According to DFT (r2SCAN), a single Br atom inserted into amorphous MoN (in the deepest energy well of each simulation box, averaged over boxes) (remark: a most stable site has a host atom moved to another place, and a lower one may have been missed; a learned potential made the glass) has a bromine–host closest-approach distance of 2.54 Å and a Br coordination number of 6.3.